Simulation summary

When ZnScO (I4/mmm, no. 139) is calculated with DFT-r2SCAN, the calculated band gap is 0.00 eV.
We ran DD-r2SCANH with spin-orbit coupling on alpha-Bi2O3 (P21/c) and found that its calculated band gap is 3.51 eV. In the lab, Bi2O3 (P21/c) shows a band gap of 2.8 eV (α, monoclinic).
When CdTh5Te4 (P4/mmm, no. 123) is calculated with DFT-HSE06, the calculated band gap is 0.00 eV.
We ran DFT-r2SCAN on BaHfWO6 (P-1, no. 2) and found that its calculated band gap is 3.93 eV.
When MoO (P21/m) is calculated with DFT-r2SCAN, the calculated band gap is 0.00 eV.
When ErMnSi (P4/nmm, no. 129) is calculated with DFT-r2SCAN (remark: 4f levels left out), the calculated band gap is 0.00 eV.
When TiP2S6 (Fdd2, no. 43) is calculated with r2SCANh, the calculated band gap is 2.29 eV.
We ran DFT-HSE06 on Pt2HgCd (P4/mmm, no. 123) and found that its calculated band gap is 0.00 eV.